First-principles data

At the r²SCAN+rVV10 with HSE06 band edges level, monolayer h-BN on Ti(11-20) shows a barrier height Φ<sub>Bn</sub> of 1.57 eV and a barrier height Φ<sub>Bp</sub> of 4.051 eV.
At the r²SCAN with HSE06 band edges level, Hf<sub>2</sub>Ga/3C-SiC(110) (remark: this method failed its lab check) shows a barrier height Φ<sub>Bn</sub> of 0.65 eV and a barrier height Φ<sub>Bp</sub> of 1.57 eV.
At the r²SCAN+rVV10 with HSE06 band edges level, the cubic CoSi(100)/cubic In<sub>2</sub>O<sub>3</sub>(100) interface (remark: this method failed a lab check: a barrier's change between two metals on one substrate) shows a barrier height Φ<sub>Bn</sub> of -0.49 eV and a barrier height Φ<sub>Bp</sub> of 3.09 eV.
At the r²SCAN with HSE06 band edges level, RuB<sub>2</sub>/AlGaSb<sub>2</sub>(110) (remark: this method failed its lab check) shows a barrier height Φ<sub>Bn</sub> of 0.52 eV and a barrier height Φ<sub>Bp</sub> of 0.33 eV.
According to r²SCAN with HSE06 band edges, ScNi2 on c-BN(001) (remark: this method failed its lab check) has a barrier height Φ<sub>Bn</sub> of 3.74 eV and a barrier height Φ<sub>Bp</sub> of 2.05 eV.
At the r²SCAN with HSE06 band edges level, Lu<sub>5</sub>Si<sub>3</sub>/Si(100), with segregated Mo (remark: this method failed its lab check) shows a barrier height Φ<sub>Bn</sub> of 0.21 eV and a barrier height Φ<sub>Bp</sub> of 0.91 eV.
At the r²SCAN+rVV10 with HSE06 band edges level, Pt(001)/Hf-terminated SrHfO<sub>3</sub>(101) shows a barrier height Φ<sub>Bn</sub> of 3.31 eV.
According to r²SCAN+rVV10 with HSE06 band edges, the cubic ZrRu(110)/rhombohedral LaCuO<sub>2</sub>(01-12) interface (remark: this method failed a lab check: a barrier's change between two metals on one substrate) has a barrier height Φ<sub>Bn</sub> of 1.14 eV and a barrier height Φ<sub>Bp</sub> of 2.68 eV.
At the r²SCAN+rVV10 with HSE06 band edges level, the hexagonal HfB<sub>2</sub>(10-11)/half-Heusler TaRuSb(110) interface (remark: this method failed a lab check: a barrier's change between two metals on one substrate) shows a barrier height Φ<sub>Bn</sub> of 0.73 eV and a barrier height Φ<sub>Bp</sub> of 0.52 eV.
According to r²SCAN+rVV10 with HSE06 band edges, the orthorhombic Zr<sub>2</sub>Se(100)/tetragonal SnO(001) interface (remark: this method failed a lab check: a barrier's change between two metals on one substrate) has a barrier height Φ<sub>Bn</sub> of -0.20 eV and a barrier height Φ<sub>Bp</sub> of 0.45 eV.
According to r²SCAN with HSE06 band edges, RhPb on Si(001) (remark: this method failed its lab check) has a barrier height Φ<sub>Bn</sub> of 0.67 eV and a barrier height Φ<sub>Bp</sub> of 0.44 eV.
According to r²SCAN with HSE06 band edges, HfOs/Cd<sub>2</sub>SeTe(110) (remark: this method failed its lab check) has a barrier height Φ<sub>Bn</sub> of -0.28 eV and a barrier height Φ<sub>Bp</sub> of 1.38 eV.